Computed values

Task: estimate the r2SCAN shifted to the HSE06 gap result for Ba₂OsO₅(OH) (space group Cm).
Answer: n(0) 2.18, high-frequency dielectric constant ε_∞ 4.73, real refractive index (589 nm) 2.27, long-wavelength birefringence 0.202, refractive-index anisotropy at 589 nm 0.203 and absorption threshold for vertical transitions at α = 1 μm⁻¹ 1.53 eV

Task: estimate the r2SCAN+rVV10 result for Rb2NaZn2H5C4O14 (space group P21/c).
Answer: Na NQCC (absolute value) 4.59 MHz, Na NQR frequency ν_NQR (highest line) 2.36 MHz, electric field gradient V_zz at Zn -2.02 ×10²¹ V/m², Zn quadrupolar asymmetry parameter η_Q 0.71, Zn NQCC (absolute value) 5.96 MHz and Zn NQR frequency ν_NQR (highest line) 1.66 MHz

Task: estimate the r2SCAN+rVV10 result for ScZrTe₃ (space group C2/m).
Answer: CIELAB lightness 69, a* -2, b* 2 and C* 3

Q: What does r2SCAN give for Mg₃PdAu₂Ga₃ (space group P-62m) (remark: metallic, and in good metals electrons carry most of the heat)?
A: The bulk-to-shear modulus ratio is 2.60, the longitudinal wave velocity is 4.01 km/s, the sound velocity v_T (shear mode) is 2.02 km/s, the average sound velocity is 2.27 km/s, the T_D is 262 K and the κ_ph,min is 0.68 W/m-K.